First-principles data

L10 MnPd (P4/mmm), -0.5% biaxial strain in the (001) plane
functional: PET-OMat-S (machine-learned potential)
remark: doubtful: it relaxed to a cell whose proportions differ from the given one's by over 8%
highest phonon frequency at q = 0 for the cell used in the calculation: 208.6 cm-1
strain energy per atom: 0.065 meV atom⁻¹
average in-plane stress (σ_xx + σ_yy)/2 (tensile > 0): -0.139 GPa